First-principles data

Q: What does HSE06 on r²SCAN geometries give for the IDB*-type inversion domain boundary on the (112̄0) plane of hexagonal aluminum nitride (AlN) (space group P6₃mc) (with a periodicity of 30 Å) (remark: not checked against measurements)?
A: The theoretical narrowing of the energy gap E_g is 0.099 eV, the valence band edge shift with respect to the perfect crystal is 0.091 eV, the conduction band minimum relative to that of the pristine bulk is -0.007 eV and the theoretical E_g without the fault is 5.596 eV.

Q: What does TASK on r²SCAN geometries give for the three-layer twin on (111) in cubic aluminium phosphide (AlP) (space group F4̄3m) (both interfaces combined, period 57 Å) (remark: not checked against measurements; a shift away from the gap comes only from the repetition)?
A: The theoretical narrowing of the energy gap E_g is -0.017 eV, the valence band edge shift with respect to the perfect crystal is 0.020 eV and the conduction band minimum relative to that of the pristine bulk is 0.037 eV.

Q: What does TASK on r²SCAN geometries give for the (0001) extrinsic stacking fault in hexagonal gallium(III) nitride (GaN) (space group P6₃mc) (with a periodicity of 54 Å) (remark: not checked against measurements)?
A: The theoretical narrowing of the energy gap E_g is 0.151 eV, the valence band edge shift with respect to the perfect crystal is 0.077 eV and the conduction band minimum relative to that of the pristine bulk is -0.074 eV.

Task: estimate the HSE06 on r²SCAN geometries result for the cubic stacking band of 4 layers on (0001) in hexagonal silicon carbide (SiC) (space group P6₃mc) (both interfaces combined, period 55 Å) (remark: not checked against measurements).
Answer: theoretical narrowing of the energy gap E_g 0.774 eV, valence band edge shift with respect to the perfect crystal 0.104 eV, conduction band minimum relative to that of the pristine bulk -0.670 eV and theoretical E_g without the fault 3.160 eV

Task: estimate the TASK on r²SCAN geometries result for the shifted antiphase boundary on (110) in GaAs (space group F-43m) (after sliding sideways from the ideal structure, repeated every 30 Å) (remark: not checked against measurements; a shift away from the gap comes only from the repetition).
Answer: theoretical narrowing of the energy gap E_g 0.149 eV, valence band edge shift with respect to the perfect crystal 0.172 eV and conduction band minimum relative to that of the pristine bulk 0.022 eV

Q: What does HSE06 on r²SCAN geometries give for the I3 (T2) stacking fault on (0001) in CdSe (space group P63mc) (repeated every 57 Å)?
A: The theoretical narrowing of the energy gap E_g is 0.013 eV, the valence band edge shift with respect to the perfect crystal is 0.003 eV, the conduction band minimum relative to that of the pristine bulk is -0.010 eV and the theoretical E_g without the fault is 1.547 eV.

Q: What does TASK on r²SCAN geometries give for the I3 (T2) stacking fault on (0001) in Si (space group P63/mmc) (repeated every 51 Å) (remark: not checked against measurements; a shift away from the gap comes only from the repetition)?
A: The theoretical narrowing of the energy gap E_g is -0.024 eV, the valence band edge shift with respect to the perfect crystal is -0.022 eV and the conduction band minimum relative to that of the pristine bulk is 0.001 eV.

Task: estimate the r2SCAN result for the intrinsic stacking fault (ISF) on (111) in cubic zinc(II) selenide (ZnSe) (space group F4̄3m) (2% biaxial compressive strain in the plane, periodic repeat of 46 Å) (remark: not checked against measurements; a shift away from the gap comes only from the repetition).
Answer: theoretical narrowing of the energy gap E_g -0.002 eV, valence band edge shift with respect to the perfect crystal 0.005 eV and conduction band minimum relative to that of the pristine bulk 0.007 eV

Task: estimate the TASK on r²SCAN geometries result for the three-layer twin on (111) in cubic indium(III) phosphide (InP) (space group F4̄3m) (both interfaces combined, period 51 Å) (remark: not checked against measurements; a shift away from the gap comes only from the repetition).
Answer: theoretical narrowing of the energy gap E_g -0.007 eV, valence band edge shift with respect to the perfect crystal 0.007 eV and conduction band minimum relative to that of the pristine bulk 0.014 eV

Task: estimate the r2SCAN result for the (111) CTB in cubic aluminum antimonide (AlSb) (space group F4̄3m) (rotational twin, out-of-plane strain of −3%, with the work done against the resulting stress, held constant, included, one boundary per 34 Å) (remark: not checked against measurements; a shift away from the gap comes only from the repetition).
Answer: theoretical narrowing of the energy gap E_g 0.002 eV, valence band edge shift with respect to the perfect crystal -0.003 eV and conduction band minimum relative to that of the pristine bulk -0.005 eV

Q: What does r2SCAN give for the (111) CTB in cubic zinc(II) sulfide (ZnS) (space group F4̄3m) (rotational twin, 2% biaxial compressive strain in-plane, periodic images 34 Å apart) (remark: not checked against measurements; a shift away from the gap comes only from the repetition)?
A: The theoretical narrowing of the energy gap E_g is -0.003 eV, the valence band edge shift with respect to the perfect crystal is 0.002 eV and the conduction band minimum relative to that of the pristine bulk is 0.005 eV.

Task: estimate the TASK on r²SCAN geometries result for the (111) CTB in cubic beryllium telluride (BeTe) (space group F4̄3m) (rotational twin, periodic array with a spacing of 36 Å) (remark: not checked against measurements; a shift away from the gap comes only from the repetition).
Answer: theoretical narrowing of the energy gap E_g -0.039 eV, valence band edge shift with respect to the perfect crystal 0.009 eV and conduction band minimum relative to that of the pristine bulk 0.047 eV